Calculated properties

Compound	Symmetry	System	Theory	Remark	Result
WH2 adsorbed on the W(110) surface	-	-	r²SCAN+rVV10//rev-vdW-DF2	the same calculation in rev-vdW-DF2 missed its lab check	formation energy relative to W(s) and H2(g) -0.29 eV
amorphous indium zinc oxide with an atomic In:Zn ratio of 1:5	-	O atom (bonded to 1 In and 3 Zn; 3.00 Å from the defect) at an O vacancy holding one H (charge +1; as H on metal; the missing O was bonded to 3 In; nearest metals In at 2.1 Å, In at 2.2 Å, In at 2.9 Å, In at 3.5 Å and Zn at 3.6 Å)	r2SCAN	such values missed their lab check; a learned potential made the glass	C_Q (e²qQ/h) of ¹⁷O 1.62 MHz; η (EFG) 0.56
amorphous gallium zinc oxide with an atomic Ga:Zn ratio of 1:5	-	Zn atom (neighbours O at 1.78, 1.81 and 2.46 Å; nearest metal Zn at 2.83 Å; 2.32 Å from the defect) at an O vacancy (charge +1; the missing O was bonded to 1 Ga and 2 Zn; nearest metals Ga at 1.7 Å, Zn at 1.9 Å, Zn at 2.3 Å, Zn at 3.3 Å and Zn at 3.6 Å)	HSE06 on r²SCAN geometries	not checked against measurements; a learned potential made the glass; the structure isn't a minimum in HSE06; the isotropic part lacks core polarization; this form is never the stable one in HSE06	isotropic ⁶⁷Zn hyperfine coupling constant -15.9 MHz; principal ⁶⁷Zn HFCC (smallest in magnitude) -14.0 MHz; intermediate-magnitude principal value of the ⁶⁷Zn hyperfine tensor -15.2 MHz; principal value of A(⁶⁷Zn) with the largest magnitude -18.6 MHz
TaC	Fm-3m, cubic	randomly distributed Si_Ta substitutional defects, c = 5.8/100 per lattice site, or 12% relative to Ta sites only	PBEsol	-	closest Si···Si contact 2.92 Å; shortest Si–Ta distance 2.98 Å; shortest Si–C distance 1.95 Å; closest Ta···Ta contact 3.05 Å; shortest Ta–C distance 2.14 Å; closest C···C contact 2.80 Å
gaseous SiBrI2⁺	-	singlet, cation of: bromodiiodosilyl radical	ωB97X-D3(BJ)	-	Si–Br separation 2.116 Å; distance from central Si to ligand I 2.308 Å; ∠Br–Si–I 119 degrees; angle subtended at Si by two I atoms 122 degrees
wurtzite ZnO	P63mc	interstitial O, in its lowest form at each charge	HSE06	not checked against measurements	P_min (q = 0), lowest principal value of the elastic dipole tensor Pij (P > 0 for expansion) 8.9 eV; median of the three elastic dipole tensor eigenvalues for the defect with charge 0 (positive when the crystal tends to expand) 9.1 eV; largest principal value of the elastic dipole tensor in charge state 0 (positive for lattice expansion) 12.4 eV
LaPd3S4	Pm-3n, cubic	relaxed using the r2SCAN functional	HSE06	-	ballistic conductance per unit area across the (001) plane 0.226 ×10¹⁵ S/m²; ballistic conductance per unit area across the (110) plane 0.253 ×10¹⁵ S/m²; ballistic conductance per unit area across the (111) plane 0.268 ×10¹⁵ S/m²
junction between (0001)-oriented hcp Ti and (111)-oriented fcc Ir	-	written bottom/top, 13:16 surface unit cells matched, mismatch strain up to 1.4%, each crystal twisted by 14° from the previous one (close-packed rows)	LAK + Landauer transport	the same calculation in r2SCAN missed its lab check; an idealized interface; may not be converged	RA product 2.73 fΩ m²; mean probability of electron backscattering into the lower Ti for incidence from that side 58.7 %; mean electron reflection probability for incidence from the upper Ir 85.9 %; Landauer–Büttiker conductance per unit area 0.2650 ×10¹⁵ S/m²
the gas-phase dissociation ZnEtF → ZnF + C2H5	-	-	r²SCAN-D4//ωB97X-D3(BJ)	not checked against measurements	bond dissociation energy at 0 K 2.79 eV
zinc replacing one host atom in the outermost plane of the molybdenum (100) surface	-	-	RPBE on rescaled rev-vdW-DF2 geometries	the same calculation in rev-vdW-DF2 missed its lab check on pure metals	energy to replace one molybdenum atom with zinc using the elemental solids as reservoirs -1.09 eV; E_seg (vs. equivalent site 4.6 Å deep, negative when this site is preferred) -1.98 eV
O vacancy in a stack of amorphous HfO2 and amorphous SiO2 between TiN(001) electrodes with 1.7 more O per nm²	-	4.1 Å from the electrode's outer plane at interface 2 (with the amorphous SiO2), in the amorphous SiO2, at a site bonded to 2 Si, 8.6×10¹³ per cm²	HSE06	one site in one model; not checked against measurements	defect formation energy for electrons exchanged with the electrode Fermi level, with respect to O2 molecules 5.64 eV; energy cost of moving oxygen from this site to an interstitial site deep in the electrode (negative when favourable) 7.27 eV; scavenging energy for moving this site's O into an existing N vacancy in the electrode (negative = favourable) 1.66 eV; energy to move O from this site to the nearer interface (negative if favorable) 3.24 eV
first intermediate in the aqueous cleavage of the Ge-Ge bond of GeH2(OH)-GeH3 (a cluster model of germanium) by HF	-	3 further explicit waters, etchant at 1 mol/L, associative path; at this point: adduct	ωB97M-V/SMD//B3LYP-D4	-	bond order (Wiberg) of the Ge–Ge linkage to the departing fragment 0.97; partial charge on the central Ge from IAO population analysis 0.71 e; IAO charge on the leaving Ge 0.27 e; Wiberg bond order of the new Ge–F bond 0.46
subsurface F interstitial in NiSi(111) (Ni/Si termination)	-	axes b < a < c, the most weakly bound atom of an adsorbed layer of 10.4 F atoms/nm² (8 per cell), with the others left on the surface, most stable site up to 2.15 Å deep	RPBE on rescaled rev-vdW-DF2 geometries	the same calculation in rev-vdW-DF2 missed its lab check on pure metals; metastable, as a structure with another adatom moved lies lower; reference state: metastable, as a structure with a displaced host atom lies lower	energy relative to the F adatom 3.20 eV
clean (110)-oriented NiAl surface	-	O atom (bonded to C, and to Al of the surface) of intact adsorbed CF3COOH, adsorbed at an areal density of 1.08/nm²	r²SCAN+rVV10	-	interatomic distance between bonded O and C atoms 1.35 Å; adsorbate–substrate bond distance d(O–Al) 1.80 Å; height above the topmost non-hydrogen atom of the adsorbate-free surface 1.8 Å
perovskite-type BaTiO3	-	Cm phase under +2% (110) epitaxial strain	r²SCAN+rVV10	not checked against measurements	average Ba–ligand bond length 2.855 Å; shortest bond distance involving barium 2.775 Å; effective coordination number (ECoN) of Ba 11.8; maximum barium offset with respect to its site in the ideal structure 0.13 Å; average Ti–ligand bond length 1.934 Å; shortest bond distance involving titanium 1.854 Å
dried a-SiO2 substrate with strained Si exposed at the surface and free OH at 1.4 groups/nm²	-	reaction B2H6 → B2H5* + H* (in which further bonds part too, opening one of the surface's Si-O bonds), 1.45 nm² surface unit cell	rev-vdW-DF2//r²SCAN+rVV10	not checked against measurements; one patch of a glass that a learned potential made; other bonds change too; the slab has a lower form	reaction energy to the adsorbed products, relative to the separated reactants -1.53 eV
polar orthorhombic (Pca21) HfO2 with Si on 6.25% of the cation sites and uncompensated vacancies on 1.56% of the O sites	-	stress-free, one quasi-random Hf30Si2O63 cell, uniform polarization reversal with the polar and spacer layers swapping roles	r²SCAN+rVV10	not checked against measurements	energy offset of the reversed-polarization state from the starting state, without dopant migration 26.0 meV per formula unit; Ps = ΔP/2 along the c axis 41.7 μC cm⁻²
4H-SiC	P6_3mc, hexagonal	sodium dopant on a silicon site, 4H phase, k-type Si position, uncharged, 3 unpaired e⁻, defect conc. 1E20/cm3	HSE06 (partly with r²SCAN force constants) + T-matrix and Boltzmann transport	the same calculation in r2SCAN missed its lab check; leaves out scattering by the defect's spin or reorientation; the change in the bonds probably reaches beyond the atoms calculated; from a small supercell, whose images affect the defect strongly	mean phonon-defect scattering rate at 2 THz (force-constant perturbation only) 0.81 ns⁻¹; mean phonon-defect scattering rate at 3 THz (force-constant perturbation only) 5.9 ns⁻¹; mean phonon-defect scattering rate at 4 THz (force-constant perturbation only) 63 ns⁻¹; mean phonon-defect scattering rate at 6 THz (force-constant perturbation only) 110 ns⁻¹; mean phonon-defect scattering rate at 8 THz (force-constant perturbation only) 110 ns⁻¹; mean phonon-defect scattering rate at 12 THz (force-constant perturbation only) 120 ns⁻¹
reaction RuCl* → Ru* + Cl* on Ru/Si-terminated CsCl-type RuSi(110)	-	-	r²SCAN+rVV10//rev-vdW-DF2	the same calculation in rev-vdW-DF2 missed its lab check	forward activation barrier from the adsorbed reactant 0.73 eV
F on O's site in amorphous In-Ga oxide (In:Ga = 3:1)	-	at an O site originally bonded to Ga at 1.81 Å, Ga at 1.99 Å, In at 2.10 Å, Fermi level at the conduction band minimum, against ½F2 and ½O2	DD-PBE0	a learned potential made the glass; not checked against measurements; one site in one model	energy of formation for charge state +1 -0.73 eV
Pd3Ga7	Im-3m, cubic	relaxed using the r2SCAN functional	r2SCAN	-	Fermi velocity averaged over the Fermi surface 9.72 ×10⁵ m/s
reaction Ta(Cp)* → Ta* + (Cp)* on Si-terminated TaSi2(10-12)	-	-	optB88-vdW//rev-vdW-DF2	the same calculation in rev-vdW-DF2 missed its lab check; the saddle has no imaginary mode on a rigid slab; DFT didn't follow the whole path; the top lies below the separated reactants or products	forward activation barrier from the adsorbed reactant 2.25 eV
GaAs(110), with one OH on each top Ga and one H on each top As	-	etch step *Ga + *AsH + HF(g) + HF(g) → *Ga-F + *AsH-H + HF(g) (HF splitting its H-F bond over Ga and AsH, with a second HF as the proton's relay), surface unit cell of 1.35 nm²	transition-state theory on rev-vdW-DF2//r²SCAN+rVV10	not checked against measurements; the products lie above the transition state; the surface is metastable, as it has a lower form	log10 k_ads→TS (s⁻¹) at 25 °C, adsorbed state as reactant -24.8; log10 k_ads→TS (s⁻¹) at 250 °C, adsorbed state as reactant -8.5; log10 k_ads→TS (s⁻¹) at 600 °C, adsorbed state as reactant 0.2
NbF5* + SiCl3* → NbF4* + SiCl3F* step on the (10-12) surface of NbSi2 with Si termination	-	-	rev-vdW-DF2	this method puts whole depositions too far uphill	reaction energy relative to isolated adsorbed species, without coadsorbate interactions -0.17 eV
non-crystalline Ta2O5 with 4.7 surface OH groups per square nanometer	-	reaction O-H* + Ru(EtCp)2 → O-Ru(EtCp)* + EtCpH (Ru(EtCp)2 = bis(ethylcyclopentadienyl)ruthenium) at a full inhibitor layer of butylphosphonic acid (bound by BuPO3H2 + OH* → PC4H10O3* + H2O; 4.7 per nm²), less one molecule per cell,, 1.27 nm² slab cell, gas phase at 10 Pa	transition-state theory on r²SCAN+rVV10	not checked against measurements; from a constrained structure, not a true saddle; one patch of a glass that a learned potential made; the reference layer relaxed to a lower form; the separated products may be too high; the slab has a lower form; with estimated vibrations	lg(r_net / s⁻¹) per site, competing pathways excluded, T = 150 °C -29.3; lg(r_net / s⁻¹) per site, competing pathways excluded, T = 250 °C -24.1; lg(r_net / s⁻¹) per site, competing pathways excluded, T = 350 °C -20.6
Ru	P6_3/mmc, hexagonal	freestanding 0.64 nm (0001) film, thickness: 3 atomic layers, adsorbate: N (ordered, top side only), coverage: 7.9 atoms/nm²	RPBE on rescaled r²SCAN geometries	-	density of states at the Fermi energy per conductor atom 1.28 states/(eV atom)
gas-phase reaction [YPh3]2 → 2 YPh3	-	-	ωB97M-V//PBE0-D3(BJ)	not checked against measurements	heat of dissociation at 298 K 311.8 kJ mol⁻¹; Gibbs energy change on reaction at 298 K and 1 bar 243 kJ mol⁻¹; Gibbs energy change on reaction at 500 K and 1 bar 194 kJ mol⁻¹; Gibbs energy change on reaction at 700 K and 1 bar 146 kJ mol⁻¹
a free-standing (011) film of 8 cation layers cut from non-polar orthorhombic (Pbcn) HfO2	-	indexed on a 4.9 × 5.7 × 5.2 Å cell, bare	r²SCAN+rVV10	the same calculation in HSE06 missed its lab check; the k-mesh can miss a band edge	IE from the bulk valence band edge (two-face mean) 8.02 eV
thermal ALD of MoSi2 on Si-terminated tetragonal MoSi2(112) from MoO2Br2, then Si2H6	-	doses: 10 Pa for 2 s then 100 Pa for 10 s, with 5 s purges	a mean-field microkinetic model on RPBE//rev-vdW-DF2 (worse than guessing on published processes)	this model missed its lab check; some by-products' volatility is assumed; saturation is unsure, as dense layers rebuild the surface; no growth of MoSi2, with solid SiO2 favoured; that may be false, as this functional puts deposition too far uphill; not yet steady	net growth per cycle of molybdenum at a deposition temperature of 400 °C 0.030 atoms/nm²; net growth per cycle of silicon at a deposition temperature of 400 °C 0.060 atoms/nm²
(0001) slab in vacuum with 3 cation layers cleaved from bulk wurtzite AlN (space group P6_3mc)	-	2×2 cell, with 1 × (N³⁻ added on the positive face and N³⁻ taken off on the negative face) per 33 Å² cell	r²SCAN+rVV10	not checked against measurements	cation interlayer relaxation Δd_1,2 vs. bulk (counted from the P+ surface) -0.5 %; cation interlayer relaxation Δd_2,3 vs. bulk (counted from the P+ surface) -1.4 %
an isolated pair of neutral F and Os atoms	-	lowest electronic state found, relative to the separate atoms	scalar-relativistic ωB97M-V	not checked against measurements; lacks spin-orbit coupling, which matters here	pair interaction energy at an interatomic distance of 1.4 Å 2.463 eV; pair interaction energy at an interatomic distance of 1.5 Å -1.073 eV; pair interaction energy at an interatomic distance of 1.6 Å -2.946 eV
interstitial Cl in amorphous In-Ga-Zn oxide (In:Ga:Zn = 1:2:1)	-	at a site where it rests at charge -1 as a chloride ion, with Cl bonded to Zn at 2.27 Å, Zn at 2.67 Å, Fermi level at the conduction band minimum, against ½Cl2	HSE06	a learned potential made the glass; not checked against measurements; one site in one model	energy of formation for charge state -1 -0.55 eV